r2SCAN+rVV10 predicts that monoclinic Na$_{11}$Si$_{6}$As$_{5}$Te$_{22}$ (C2) (gap: HSE06, wavelength: 589, thickness: 30) has a calculated Kane energy of the transition across the least direct gap of 0.01 eV.

r2SCAN predicts that tetragonal IrRhNaAs$_{2}$ (I$\bar{4}$m2) has a density of 7.94 g/cm³, an energy above competing phases of -9 meV/atom, a cohesive energy of 4.41 eV/atom and a states at Fermi level of 0.25 per eV per atom.